Relaxed structures from a DFT study of the reaction TiCl4* → TiCl3* + Cl* on Si-terminated C54-TiSi2(111) precovered with 3.7 N(CH3)2 per nm²

They can include metastable forms and reference structures, such as a clean host or a free molecule. Learned potentials proposed many of the starting structures, and made any amorphous part.

A slab (C10H30N5Si48Ti24), relaxed in rev-vdW-DF2 with the first 30 atoms held:
117
Lattice="11.8869 0 0 -3.2621 11.4608 0 0 0 27.5" pbc="T T F"
Si 0.07 2.651 6
Si 6.014 2.651 6
Si 2.945 6.471 6
Si 8.889 6.471 6
Si -0.123 10.292 6
Si 5.82 10.292 6
Si 3.042 1.896 6.934
Si 8.986 1.896 6.934
Si -0.026 5.716 6.934
Si 5.917 5.716 6.934
Si 2.849 9.536 6.934
Si 8.792 9.536 6.934
Ti 5.072 0.384 7.256
Ti 11.016 0.384 7.256
Ti 2.004 4.204 7.256
Ti 7.947 4.204 7.256
Ti -1.065 8.024 7.256
Ti 4.879 8.024 7.256
Ti -0.968 3.448 8.19
Ti 4.975 3.448 8.19
Ti 1.907 7.269 8.19
Ti 7.85 7.269 8.19
Ti -1.162 11.089 8.19
Ti 4.782 11.089 8.19
Si 1.062 1.936 8.512
Si 7.005 1.936 8.512
Si 3.937 5.757 8.512
Si 9.88 5.757 8.512
Si 0.868 9.577 8.512
Si 6.812 9.577 8.512
Si 9.936 1.201 9.45
Si 0.926 5.025 9.434
Si 6.864 5.02 9.44
Si 3.978 1.199 9.459
Si 3.792 8.84 9.454
Si -2.143 8.857 9.455
Si 2.923 3.446 9.71
Si 8.868 3.458 9.7
Si -0.151 7.283 9.745
Si 5.791 7.278 9.735
Si 2.736 11.085 9.703
Si 8.678 11.106 9.745
Si 5.886 2.671 10.543
Si -0.069 2.682 10.562
Si 2.838 6.56 10.575
Si 8.816 6.564 10.576
Si -0.258 10.348 10.582
Si 5.723 10.379 10.579
Ti 7.934 1.195 11.092
Ti -1.049 4.996 11.09
Ti 4.872 4.983 11.11
Ti 7.737 8.835 11.124
Ti 1.966 1.193 11.168
Ti 1.786 8.854 11.163
Ti 4.978 0.395 11.858
Ti 1.884 4.201 11.866
Ti 7.846 4.173 11.88
Ti 10.895 0.409 11.978
Ti 4.8 7.999 12.022
Ti -1.166 8.052 12.009
Si 6.874 6.501 12.133
Si 3.848 2.679 12.214
Si 9.928 2.743 12.213
Si 0.88 6.543 12.192
Si -2.175 10.362 12.217
Si 3.764 10.374 12.177
Si 6.158 2.603 12.914
Si 9.225 6.018 12.9
Si 3.187 6.126 12.919
Si 6.113 9.973 12.931
Si 0.325 2.449 13.082
Si 0.162 10.142 13.122
H 8.201 0.877 14.107
N 4.029 7.202 14.114
N 6.754 11.226 14.083
N 9.836 7.038 14.247
H 2.429 8.588 14.299
H -0.325 5.825 14.495
H 5.552 5.751 14.46
H 7.984 8.036 14.49
H 8.525 10.178 14.579
H 2.297 11.302 14.607
H 2.506 1.57 14.672
C 9.016 0.592 14.784
N 0.62 2.491 14.828
C 3.209 8.126 14.916
N 0.429 10.353 14.852
C 4.997 6.529 15.003
C -0.994 6.456 15.095
C 8.75 7.545 15.104
C 7.786 10.828 15.058
H 9.489 1.511 15.161
H 10.691 3.446 15.28
H 3.852 8.922 15.329
H 11.57 0.269 15.416
C 1.913 2.152 15.393
H 5.717 7.271 15.388
H -1.353 9.431 15.397
C 1.534 11.129 15.385
H 8.589 0.035 15.641
H -0.392 7.254 15.56
H 2.494 3.054 15.675
H 8.274 6.711 15.657
H 4.471 0.657 15.764
C -0.262 3.139 15.774
H 2.726 7.59 15.756
H 9.132 8.259 15.848
H -1.44 5.838 15.897
H 4.475 6.064 15.86
C -0.524 9.968 15.868
H 7.334 10.298 15.92
H 0.209 4.039 16.215
H 2.016 10.589 16.225
H 1.779 1.542 16.308
H -0.938 10.846 16.402
H -0.516 2.459 16.613
H -0.058 9.31 16.629
